Simulation summary

According to DFT-PBE, Ca3BAsO3 (space group P63/mmc) has a lowest zone-centre optic mode frequency (negative when imaginary) of 76.86 cm⁻¹.